Calculated properties

crystal  space group  method  lattice constant a [Å]  lattice parameter c [Å]  calculated density [g/cm^3]  average nearest-neighbor distance [Å]  minimum first-shell distance around Co [Å]  longest Co bond length in the first coordination shell [Å]
tetragonal TiCo2Ni  No. 123  DFT (PBEsol)  3.549  3.539  8.363  2.506  2.506  2.509